Computed values

Crystal & Symmetry & Theory & Result \\
\hline
SrAcPd2 & Amm2 & DFT (r2SCAN) & bare intraband plasma frequency ħω_p 4.04 eV; unscreened plasma energy (minimum over polarisation directions) 3.67 eV; lowest bulk plasmon energy 6.57 eV; Q$_{LSP}$ (−ε′/ε″) at 633 nm 0.03; fraction of incident sunlight absorbed by an opaque specimen 48 %; daylight transmission at 10 nm thickness 36 % \\
cubic Pr$_{3}$Tl & #221 & DFT (r2SCAN) & g(E$_{F}$) 1.01 per eV per atom \\
tetragonal Sr$_{2}$Ga$_{3}$Al$_{4}$Si & #115 & DFT (r2SCAN) & average QTAIM atomic volume of Sr 19.3 Å3; average QTAIM atomic volume of Ga 29.8 Å3; average QTAIM atomic volume of Al 13.5 Å3; average QTAIM atomic volume of Si 29.1 Å3 \\
rhombohedral Sc$_{8}$CN$_{3}$S$_{4}$ & #166 & DFT (r2SCAN) & formation energy -2.0 eV per atom \\